DFT results

crystal; symmetry; case; theory; cell volume per atom [Å^3/atom]
ordered Sn0.4Ge0.3Si0.3; R3m; -; rev-vdW-DF2; 27.8
RbTe2Y; P6_3/mmc; -; DFT-PBEsol; 36.0
HfLi2O3; C2/m; -; DFT-HSE06; 10.1
HgMgS4Zn2; R3m; -; DFT-HSE06; 22.1
Ca2NSbSr; P4/mmm; -; DFT-r2SCAN; 24.7
CoNi2Pt6Zn3; C2/m; -; DFT-r2SCAN; 13.7
NSc2Y; R-3m; -; DFT-PBEsol; 19.0
AgCd3La2; P-6m2; -; PET-OMAD-S (machine-learned potential); 24.6
Ti3HfCN3; P4/mmm; -; DFT-r2SCAN; 10.3
ordered Cs0.75Rb0.25Br; Cmmm; +3% axial strain in the [001] direction; DFT-r2SCAN; 47.5
GaHf2N; P6_3/mmc; +1.5% axial strain in the [1-100] direction; DFT-HSE06; 15.5
AgBHg2Se4; I-4; (001) biaxial strain, ε = -0.8%; DFT-HSE06; 23.9